We ran LAK on r2SCAN geometries on an O atom (neighbours Ga at 1.83 Å (which has 4 O), Zn at 1.93 Å (4 O), Zn at 2.01 Å (5 O), Ga at 2.28 Å (5 O); 2.53 Å from the defect) at interstitial H (charge 0; as H on metal; nearest metals Zn at 1.8 Å, Zn at 1.8 Å, Ga at 2.9 Å, Ga at 2.9 Å and Zn at 3.2 Å) in non-crystalline In–Ga–Zn oxide with [In]:[Ga]:[Zn] = 1:3:6 (remark: a learned potential made the glass; the structure isn't a minimum in HSE06; this form is never the stable one in HSE06) and found that its isotropic ¹⁷O hyperfine coupling is -30.9 MHz, its principal ¹⁷O hyperfine value (smallest in size) is -16.2 MHz, its principal ¹⁷O hyperfine value (middle in size) is -16.2 MHz and its principal ¹⁷O hyperfine value (largest in size) is -60.5 MHz.

When an O atom (neighbours Ga at 1.83 Å (which has 3 O), Ga at 1.86 Å (4 O), Zn at 1.94 Å (4 O); 3.04 Å from the defect) at an O vacancy (charge +1; the missing O was bonded to 3 Ga; nearest metals Ga at 1.9 Å, Ga at 1.9 Å, Ga at 2.1 Å, Ga at 3.5 Å and Ga at 3.6 Å) in non-crystalline In–Ga–Zn oxide with [In]:[Ga]:[Zn] = 1:3:2 is calculated with HSE06 on r2SCAN geometries (remark: not checked against measurements; a learned potential made the glass; this form is never the stable one in HSE06), the isotropic ¹⁷O hyperfine coupling is -59.4 MHz, the principal ¹⁷O hyperfine value (smallest in size) is -48.4 MHz, the principal ¹⁷O hyperfine value (middle in size) is -49.5 MHz and the principal ¹⁷O hyperfine value (largest in size) is -80.4 MHz.